crystal & symmetry & system & functional & remark & result \\
\hline
cubic nickel germanate & Fd-3m & temperature: 300, grain: 20, mass of: Ge, mass: 28.1 & Boltzmann equation in r²SCAN+U, with Ge's mass set to 28.1 & without scattering by spins & lattice thermal conductivity along the b axis at 300 K (BTE, r2SCAN+U) with the atomic mass of one element modified 33.82 W/mK; r²SCAN+U Boltzmann transport lattice thermal conductivity κ_lat along c at 300 K with one element assigned a different mass 33.82 W/mK; r2SCAN+U mean phonon thermal conductivity κ_ph from the Boltzmann transport equation for 20 nm grains at 300 K with the mass of one atomic species altered 6.94 W/mK \\
tetragonal Bi2NiO6 & P4_2/mnm & temperature: 300, grain: 20, mass of: Bi, mass: 54.5 & Boltzmann equation in r²SCAN+U, with Bi's mass set to 54.5 & without scattering by spins & lattice thermal conductivity along the b axis at 300 K (BTE, r2SCAN+U) with the atomic mass of one element modified 12.65 W/mK; r²SCAN+U Boltzmann transport lattice thermal conductivity κ_lat along c at 300 K with one element assigned a different mass 15.49 W/mK; r2SCAN+U mean phonon thermal conductivity κ_ph from the Boltzmann transport equation for 20 nm grains at 300 K with the mass of one atomic species altered 5.94 W/mK \\
Ti2V2O7 & P-1 & temperature: 300, mass of: V, mass: 99.4 & Boltzmann equation in r²SCAN+U, with V's mass set to 99.4 & without scattering by spins & lattice thermal conductivity along the b axis at 300 K (BTE, r2SCAN+U) with the atomic mass of one element modified 9.99 W/mK; r²SCAN+U Boltzmann transport lattice thermal conductivity κ_lat along c at 300 K with one element assigned a different mass 9.32 W/mK \\
bunsenite (nickel(II) oxide) & - & temperature: 300, grain: 50, mass of: O, mass: 58.7 & Boltzmann equation in r²SCAN+U, with O's mass set to 58.7 & without scattering by spins & lattice thermal conductivity along the b axis at 300 K (BTE, r2SCAN+U) with the atomic mass of one element modified 45.29 W/mK; r²SCAN+U Boltzmann transport lattice thermal conductivity κ_lat along c at 300 K with one element assigned a different mass 45.29 W/mK; r2SCAN+U mean phonon thermal conductivity κ_ph from the Boltzmann transport equation for 50 nm grains at 300 K with the mass of one atomic species altered 25.29 W/mK \\
tetragonal spinel copper(II) chromite & - & temperature: 300, grain: 20, mass of: Cu, mass: 16.0 & Boltzmann equation in r²SCAN+U, with Cu's mass set to 16 & without scattering by spins & lattice thermal conductivity along the b axis at 300 K (BTE, r2SCAN+U) with the atomic mass of one element modified 11.86 W/mK; r²SCAN+U Boltzmann transport lattice thermal conductivity κ_lat along c at 300 K with one element assigned a different mass 10.02 W/mK; r2SCAN+U mean phonon thermal conductivity κ_ph from the Boltzmann transport equation for 20 nm grains at 300 K with the mass of one atomic species altered 3.95 W/mK \\
double perovskite La2NiTiO6 & - & temperature: 300, mass of: O, mass: 64.0 & Boltzmann equation in r²SCAN+U, with O's mass set to 64 & without scattering by spins & lattice thermal conductivity along the b axis at 300 K (BTE, r2SCAN+U) with the atomic mass of one element modified 3.04 W/mK; r²SCAN+U Boltzmann transport lattice thermal conductivity κ_lat along c at 300 K with one element assigned a different mass 3.31 W/mK \\
monoclinic cobalt metaphosphate & C2/c & temperature: 300, mass of: O, mass: 4.0 & Boltzmann equation in r²SCAN+U, with O's mass set to 4 & without scattering by spins & lattice thermal conductivity along the b axis at 300 K (BTE, r2SCAN+U) with the atomic mass of one element modified 2.07 W/mK; r²SCAN+U Boltzmann transport lattice thermal conductivity κ_lat along c at 300 K with one element assigned a different mass 1.94 W/mK \\
LaBiMn4O12 & P-31m & temperature: 300, mass of: La, mass: 209.0 & Boltzmann equation in r²SCAN+U, with La's mass set to 209 & without scattering by spins & lattice thermal conductivity along the b axis at 300 K (BTE, r2SCAN+U) with the atomic mass of one element modified 9.16 W/mK; r²SCAN+U Boltzmann transport lattice thermal conductivity κ_lat along c at 300 K with one element assigned a different mass 4.49 W/mK \\
monoclinic VB2O4 & C2/c & temperature: 300, mass of: V, mass: 16.0 & Boltzmann equation in r²SCAN+U, with V's mass set to 16 & without scattering by spins & lattice thermal conductivity along the b axis at 300 K (BTE, r2SCAN+U) with the atomic mass of one element modified 49.40 W/mK; r²SCAN+U Boltzmann transport lattice thermal conductivity κ_lat along c at 300 K with one element assigned a different mass 78.01 W/mK \\
orthorhombic barium nickel fluoride & Cmc2_1 & temperature: 300, grain: 20, mass of: Ba, mass: 19.0 & Boltzmann equation in r²SCAN+U, with Ba's mass set to 19 & without scattering by spins & lattice thermal conductivity along the b axis at 300 K (BTE, r2SCAN+U) with the atomic mass of one element modified 1.59 W/mK; r²SCAN+U Boltzmann transport lattice thermal conductivity κ_lat along c at 300 K with one element assigned a different mass 2.20 W/mK; r2SCAN+U mean phonon thermal conductivity κ_ph from the Boltzmann transport equation for 20 nm grains at 300 K with the mass of one atomic species altered 1.44 W/mK \\
LaMoO3 & Pnma & temperature: 300, mass of: La, mass: 88.9 & Boltzmann equation in r²SCAN+U, with La's mass set to 88.9 & without scattering by spins & lattice thermal conductivity along the b axis at 300 K (BTE, r2SCAN+U) with the atomic mass of one element modified 5.38 W/mK; r²SCAN+U Boltzmann transport lattice thermal conductivity κ_lat along c at 300 K with one element assigned a different mass 5.79 W/mK \\
Ag11V6O26 & P-1 & temperature: 300, mass of: Ag, mass: 63.5 & Boltzmann equation in r²SCAN+U, with Ag's mass set to 63.5 & without scattering by spins & lattice thermal conductivity along the b axis at 300 K (BTE, r2SCAN+U) with the atomic mass of one element modified 1.34 W/mK; r²SCAN+U Boltzmann transport lattice thermal conductivity κ_lat along c at 300 K with one element assigned a different mass 1.99 W/mK \\
monoclinic ScCrAsO6 & Cc & temperature: 300, mass of: As, mass: 121.8 & Boltzmann equation in r²SCAN+U, with As's mass set to 121.8 & without scattering by spins & lattice thermal conductivity along the b axis at 300 K (BTE, r2SCAN+U) with the atomic mass of one element modified 10.33 W/mK; r²SCAN+U Boltzmann transport lattice thermal conductivity κ_lat along c at 300 K with one element assigned a different mass 7.27 W/mK \\
tetragonal Ga2VO4 & P4_122 & temperature: 300, mass of: V, mass: 146.0 & Boltzmann equation in r²SCAN+U, with V's mass set to 146 & without scattering by spins & lattice thermal conductivity along the b axis at 300 K (BTE, r2SCAN+U) with the atomic mass of one element modified 26.85 W/mK; r²SCAN+U Boltzmann transport lattice thermal conductivity κ_lat along c at 300 K with one element assigned a different mass 27.22 W/mK \\
triclinic Cu5O2(AsO4)2 & P-1 & temperature: 300, grain: 20, mass of: As, mass: 50.9 & Boltzmann equation in r²SCAN+U, with As's mass set to 50.9 & without scattering by spins & lattice thermal conductivity along the b axis at 300 K (BTE, r2SCAN+U) with the atomic mass of one element modified 2.73 W/mK; r²SCAN+U Boltzmann transport lattice thermal conductivity κ_lat along c at 300 K with one element assigned a different mass 2.63 W/mK; r2SCAN+U mean phonon thermal conductivity κ_ph from the Boltzmann transport equation for 20 nm grains at 300 K with the mass of one atomic species altered 1.62 W/mK \\
inverse trirutile Cr2WO6 & P4_2/mnm & temperature: 300, grain: 50, mass of: W, mass: 52.0 & Boltzmann equation in r²SCAN+U, with W's mass set to 52 & without scattering by spins & lattice thermal conductivity along the b axis at 300 K (BTE, r2SCAN+U) with the atomic mass of one element modified 33.48 W/mK; r²SCAN+U Boltzmann transport lattice thermal conductivity κ_lat along c at 300 K with one element assigned a different mass 39.28 W/mK; r2SCAN+U mean phonon thermal conductivity κ_ph from the Boltzmann transport equation for 50 nm grains at 300 K with the mass of one atomic species altered 14.77 W/mK \\
orthorhombic CdMnSnO4 & Imma & temperature: 300, mass of: Mn, mass: 112.4 & Boltzmann equation in r²SCAN+U, with Mn's mass set to 112.4 & without scattering by electrons or spins & lattice thermal conductivity along the b axis at 300 K (BTE, r2SCAN+U) with the atomic mass of one element modified 10.42 W/mK; r²SCAN+U Boltzmann transport lattice thermal conductivity κ_lat along c at 300 K with one element assigned a different mass 7.93 W/mK \\
orthorhombic BaCu2O3 & Cmmm & temperature: 300, mass of: Ba, mass: 87.6 & Boltzmann equation in r²SCAN+U, with Ba's mass set to 87.6 & without scattering by spins & lattice thermal conductivity along the b axis at 300 K (BTE, r2SCAN+U) with the atomic mass of one element modified 7.79 W/mK; r²SCAN+U Boltzmann transport lattice thermal conductivity κ_lat along c at 300 K with one element assigned a different mass 3.76 W/mK \\
CrTiSbO6 & P42nm & temperature: 300, mass of: Sb, mass: 50.0 & Boltzmann equation in r²SCAN+U, with Sb's mass set to 50 & without scattering by spins & lattice thermal conductivity along the b axis at 300 K (BTE, r2SCAN+U) with the atomic mass of one element modified 23.73 W/mK; r²SCAN+U Boltzmann transport lattice thermal conductivity κ_lat along c at 300 K with one element assigned a different mass 30.47 W/mK \\
spinel CoCr2O4 & Fd-3m & temperature: 300, mass of: Cr, mass: 69.7 & Boltzmann equation in r²SCAN+U, with Cr's mass set to 69.7 & without scattering by spins & lattice thermal conductivity along the b axis at 300 K (BTE, r2SCAN+U) with the atomic mass of one element modified 53.45 W/mK; r²SCAN+U Boltzmann transport lattice thermal conductivity κ_lat along c at 300 K with one element assigned a different mass 53.45 W/mK \\
tetragonal Mg6HgMnO8 & P4/mmm & temperature: 300, grain: 20, mass of: Hg, mass: 65.4 & Boltzmann equation in r²SCAN+U, with Hg's mass set to 65.4 & without scattering by spins & lattice thermal conductivity along the b axis at 300 K (BTE, r2SCAN+U) with the atomic mass of one element modified 5.54 W/mK; r²SCAN+U Boltzmann transport lattice thermal conductivity κ_lat along c at 300 K with one element assigned a different mass 4.14 W/mK; r2SCAN+U mean phonon thermal conductivity κ_ph from the Boltzmann transport equation for 20 nm grains at 300 K with the mass of one atomic species altered 3.13 W/mK \\
K2LiCuF6 & Fm-3m & temperature: 300, mass of: Li, mass: 1.0 & Boltzmann equation in r²SCAN+U, with Li's mass set to 1 & without scattering by spins & lattice thermal conductivity along the b axis at 300 K (BTE, r2SCAN+U) with the atomic mass of one element modified 3.00 W/mK; r²SCAN+U Boltzmann transport lattice thermal conductivity κ_lat along c at 300 K with one element assigned a different mass 3.00 W/mK \\
triclinic ZnV4(PO4)6 & P-1 & temperature: 300, mass of: Zn, mass: 7.0 & Boltzmann equation in r²SCAN+U, with Zn's mass set to 7 & without scattering by spins & lattice thermal conductivity along the b axis at 300 K (BTE, r2SCAN+U) with the atomic mass of one element modified 1.60 W/mK; r²SCAN+U Boltzmann transport lattice thermal conductivity κ_lat along c at 300 K with one element assigned a different mass 1.72 W/mK \\
orthorhombic La3FeO6 & Cmc2_1 & temperature: 300, mass of: La, mass: 32.0 & Boltzmann equation in r²SCAN+U, with La's mass set to 32 & without scattering by spins & lattice thermal conductivity along the b axis at 300 K (BTE, r2SCAN+U) with the atomic mass of one element modified 3.26 W/mK; r²SCAN+U Boltzmann transport lattice thermal conductivity κ_lat along c at 300 K with one element assigned a different mass 4.60 W/mK \\
tetragonal WMo2O6 & P4_2/mnm & temperature: 300, mass of: Mo, mass: 183.8 & Boltzmann equation in r²SCAN+U, with Mo's mass set to 183.8 & without scattering by spins & lattice thermal conductivity along the b axis at 300 K (BTE, r2SCAN+U) with the atomic mass of one element modified 28.10 W/mK; r²SCAN+U Boltzmann transport lattice thermal conductivity κ_lat along c at 300 K with one element assigned a different mass 25.16 W/mK \\
cubic CaCu6O8 & Fm-3m & temperature: 300, mass of: Ca, mass: 157.2 & Boltzmann equation in r²SCAN+U, with Ca's mass set to 157.2 & without scattering by electrons or spins; metallic, and in good metals electrons carry most of the heat; the lattice part leaves out scattering by electrons, so may be too high & lattice thermal conductivity along the b axis at 300 K (BTE, r2SCAN+U) with the atomic mass of one element modified 18.46 W/mK; r²SCAN+U Boltzmann transport lattice thermal conductivity κ_lat along c at 300 K with one element assigned a different mass 18.46 W/mK \\